First-principles data

Al4AgNi3 (space group Cmmm, orthorhombic) by PBEsol => calculated band gap 0.00 eV
V2LaLiO7 (space group I-4m2, tetragonal), +3% [110] uniaxial strain, lateral dimensions fixed by r2SCAN => calculated smallest direct gap 0.728 eV
ilmenite SnZnO3 by PBE => formation energy -1.49 eV/atom
HfVN2 (space group P-6m2) by r2SCAN => density of states within about 0.2 eV of the Fermi level 0.441 states/eV per atom, mean Fermi velocity 3.258 10⁵ m/s
ordered Sn0.5Si0.5O2 (space group Cmmm, orthorhombic) by PW91 => volume 10.2 Å³/atom
Fe9Pt2Co (space group P4/mmm) by PET-OMat-S (machine-learned potential) => volume 12.6 Å³/atom
AlYN2 (space group P4/mmm, tetragonal) by PBE => bulk modulus 173 GPa
BiSbSeTe2, sheet, both in-plane lattice constants changed by +1.5% by PBEsol (remark: doubtful) => electron affinity 4.77 eV